Q: What does HSE give for Sc₄ZrCu (space group P4/mmm, tetragonal)?
A: The density of states within about 0.2 eV of the Fermi level is 0.756 states/eV per atom.

Task: estimate the GGA-PBEsol result for SnGe2SiO8 (space group Immm).
Answer: bulk modulus 222 GPa

Q: What does r²SCAN give for Mg₄CdTe₅ (space group R3m, rhombohedral)?
A: The mean electron mass is 0.18 m_e.

Task: estimate the GGA-PBEsol result for Sr₂PdPtGe₆ (space group Amm2, orthorhombic).
Answer: energy of formation -0.64 eV/atom

Q: What does r²SCAN give for Ge₄SSeTe₂ (space group R3m, rhombohedral) (-1.5% biaxial (0001) strain at constant perpendicular cell length)?
A: The energy relative to the unstrained cell is 4.497 meV/atom and the mean in-plane stress, positive in tension is -1.979 GPa.

Task: estimate the HSE result for BeZnSi₂Sb₄ (space group I-4, tetragonal).
Answer: energy of formation -0.01 eV/atom

Q: What does WC give for Ba₂AlBiO₆ (space group Fm-3m, cubic)?
A: The energy of formation is -2.30 eV/atom.

Q: What does HSE06+D3(BJ) give for Na₂ThCl₆ (space group P-31m, trigonal)?
A: The bulk modulus is 15 GPa.